{"compound": "BaCdO2", "space_group": "Pnma, No. 62", "system": "temperature: 300, carriers: electrons, doping: 19", "method": "DFT (r2SCAN)", "mobility of electrons at 300 K by AMSET along the second-best axis [cm²/(V s)]": 91, "share of polar phonons in the pure crystal's scattering of electrons at 300 K [%]": 100, "rate at which polar phonons scatter electrons in the pure crystal at 300 K [per ps]": 55.5, "mobility with 10¹⁹ electrons per cm³ at 300 K by AMSET [cm²/(V s)]": 105, "conductivity with 10¹⁹ electrons per cm³ at 300 K by AMSET [S/cm]": 169, "peak power factor with electrons at 300 K by AMSET along the best axis [μW/(cm K²)]": 3.4}
{"compound": "Ag2HgSiSeS3", "space_group": "Cm, No. 8", "system": "temperature: 300, carriers: electrons, doping: 19", "method": "DFT (r2SCAN)", "mobility of electrons at 300 K by AMSET along the second-best axis [cm²/(V s)]": 115, "share of polar phonons in the pure crystal's scattering of electrons at 300 K [%]": 96, "rate at which polar phonons scatter electrons in the pure crystal at 300 K [per ps]": 78.6, "mobility with 10¹⁹ electrons per cm³ at 300 K by AMSET [cm²/(V s)]": 90, "conductivity with 10¹⁹ electrons per cm³ at 300 K by AMSET [S/cm]": 145, "peak power factor with electrons at 300 K by AMSET along the best axis [μW/(cm K²)]": 2.3}
{"compound": "SrCaGe", "space_group": "Pnma", "system": "temperature: 300, carriers: electrons, doping: 19", "method": "DFT (r2SCAN)", "mobility of electrons at 300 K by AMSET along the second-best axis [cm²/(V s)]": 53, "share of polar phonons in the pure crystal's scattering of electrons at 300 K [%]": 98, "rate at which polar phonons scatter electrons in the pure crystal at 300 K [per ps]": 52.6, "mobility with 10¹⁹ electrons per cm³ at 300 K by AMSET [cm²/(V s)]": 180, "conductivity with 10¹⁹ electrons per cm³ at 300 K by AMSET [S/cm]": 289, "peak power factor with electrons at 300 K by AMSET along the best axis [μW/(cm K²)]": 22.3}
{"compound": "Cd4TeSe3", "space_group": "P-43m, No. 215", "system": "temperature: 300, carriers: electrons, doping: 18", "method": "DFT (r2SCAN)", "mobility of electrons at 300 K by AMSET along the second-best axis [cm²/(V s)]": 581, "share of polar phonons in the pure crystal's scattering of electrons at 300 K [%]": 97, "rate at which polar phonons scatter electrons in the pure crystal at 300 K [per ps]": 29.4, "mobility with 10¹⁸ electrons per cm³ at 300 K by AMSET [cm²/(V s)]": 706, "conductivity with 10¹⁸ electrons per cm³ at 300 K by AMSET [S/cm]": 113, "peak power factor with electrons at 300 K by AMSET along the best axis [μW/(cm K²)]": 5.3}
{"compound": "Ba2Sc2O5", "space_group": "Pbam, No. 55", "system": "temperature: 300, carriers: electrons, doping: 19", "method": "DFT (r2SCAN)", "mobility of electrons at 300 K by AMSET along the second-best axis [cm²/(V s)]": 13, "share of polar phonons in the pure crystal's scattering of electrons at 300 K [%]": 99, "rate at which polar phonons scatter electrons in the pure crystal at 300 K [per ps]": 104.7, "mobility with 10¹⁹ electrons per cm³ at 300 K by AMSET [cm²/(V s)]": 19, "conductivity with 10¹⁹ electrons per cm³ at 300 K by AMSET [S/cm]": 30, "peak power factor with electrons at 300 K by AMSET along the best axis [μW/(cm K²)]": 7.5}
{"compound": "KNaO", "space_group": "P4/nmm, No. 129", "system": "temperature: 300, carriers: electrons, doping: 19", "method": "DFT (r2SCAN)", "mobility of electrons at 300 K by AMSET along the second-best axis [cm²/(V s)]": 25, "share of polar phonons in the pure crystal's scattering of electrons at 300 K [%]": 99, "rate at which polar phonons scatter electrons in the pure crystal at 300 K [per ps]": 177.0, "mobility with 10¹⁹ electrons per cm³ at 300 K by AMSET [cm²/(V s)]": 52, "conductivity with 10¹⁹ electrons per cm³ at 300 K by AMSET [S/cm]": 84, "peak power factor with electrons at 300 K by AMSET along the best axis [μW/(cm K²)]": 2.8}
{"compound": "Be4Te3Se", "space_group": "P-4m2, No. 115", "system": "temperature: 300, carriers: electrons, doping: 19", "method": "DFT (r2SCAN)", "mobility of electrons at 300 K by AMSET along the second-best axis [cm²/(V s)]": 508, "share of polar phonons in the pure crystal's scattering of electrons at 300 K [%]": 68, "rate at which polar phonons scatter electrons in the pure crystal at 300 K [per ps]": 8.0, "mobility with 10¹⁹ electrons per cm³ at 300 K by AMSET [cm²/(V s)]": 91, "conductivity with 10¹⁹ electrons per cm³ at 300 K by AMSET [S/cm]": 145, "peak power factor with electrons at 300 K by AMSET along the best axis [μW/(cm K²)]": 9.0}
{"compound": "ZrTe2O8", "space_group": "C2/c", "system": "temperature: 300, carriers: electrons, doping: 19", "method": "DFT (r2SCAN)", "mobility of electrons at 300 K by AMSET along the second-best axis [cm²/(V s)]": 98, "share of polar phonons in the pure crystal's scattering of electrons at 300 K [%]": 95, "rate at which polar phonons scatter electrons in the pure crystal at 300 K [per ps]": 32.8, "mobility with 10¹⁹ electrons per cm³ at 300 K by AMSET [cm²/(V s)]": 81, "conductivity with 10¹⁹ electrons per cm³ at 300 K by AMSET [S/cm]": 129, "peak power factor with electrons at 300 K by AMSET along the best axis [μW/(cm K²)]": 4.5}
{"compound": "NaInCl4 (sodium tetrachloroindate)", "space_group": "P2/c, No. 13", "system": "temperature: 300, carriers: electrons, doping: 19", "method": "DFT (r2SCAN)", "mobility of electrons at 300 K by AMSET along the second-best axis [cm²/(V s)]": 11, "share of polar phonons in the pure crystal's scattering of electrons at 300 K [%]": 99, "rate at which polar phonons scatter electrons in the pure crystal at 300 K [per ps]": 273.7, "mobility with 10¹⁹ electrons per cm³ at 300 K by AMSET [cm²/(V s)]": 25, "conductivity with 10¹⁹ electrons per cm³ at 300 K by AMSET [S/cm]": 40, "peak power factor with electrons at 300 K by AMSET along the best axis [μW/(cm K²)]": 3.1}